Calculated properties

When the initial uptake of tetrakis(ethylmethylamido)hafnium after the inhibitor acetic acid (100 Pa; a full layer wherever it stays) on bare W(110) vs. a-SiO₂ (4.1 OH/nm²) (precursor at 10 Pa) is calculated with transition-state theory on rev-vdW-DF2//r2SCAN+rVV10 (no better than guessing on published processes) (remark: this method missed its lab check on sticking probabilities; first steps on ideal surfaces, not a film's selectivity; one patch of a glass that a learned potential made; the slab has a lower form; this approach missed its lab check on selectivity; uptake on SiO2 is rough; uptake on W(110) is rough), the log10 of the uptake rate on W(110) over that on SiO2 (150 °C) is -41.4.